DFT (LDA) gives neutral Sn_Zr in ZrSnSe₄ (C2/m, #12) (36-atom simulation cell) (remark: doubtful) a density of states within about 0.4 eV of the Fermi level of 0.273 states/eV per atom. DFT (r2SCAN) gives Sc₃CuRu₂ (P3̄m1, #164) a density of states within about 0.4 eV of the Fermi level of 0.474 states/eV per atom. LAK predicts that neutral Vac_Al (site 3 of 3) in h-TiAl₂ (36-atom simulation cell) has a density of states within about 0.4 eV of the Fermi level of 0.498 states/eV per atom. DFT (PBEsol) gives Si₂CGe (P3m1, #156) a density of states within about 0.4 eV of the Fermi level of 0.257 states/eV per atom.